First-principles data

Compound  Case  Functional  Remark  Net Bader charge on the adsorbate [e]  Work function change on adsorption [eV]  Highest harmonic wavenumber of the adsorbate [cm-1]
OH adsorbed on Al/Rh-terminated RhAl(110) precovered with 5.9 Al(CH3) per nm²  1.01 nm² cell  rev-vdW-DF2  the surface itself rearranges  -0.86  0.19  3707